Calculated properties

* complex formed between Al(CH3)3 and Si(NH2)(OSiH3)3 in the gas phase before they react to yield Al(CH3)2(NH2) and Si(CH3)(OSiH3)3, singlet; second reactant: a molecular model of an amino group on oxide; surface modeled: silicon oxynitride: ωB97X-D3(BJ) Al–C distance (bond broken in the reaction) 1.98 Å, bond order (Mayer) of the Al–C bond broken on going from reactants to products 0.99, Si–N distance (bond broken in the reaction) 1.76 Å, bond order (Mayer) of the Si–N bond broken on going from reactants to products 1.08, aluminum–nitrogen distance for the bond that the reaction forms 2.08 Å, Mayer bond order of the new Al–N bond made by the reaction 0.48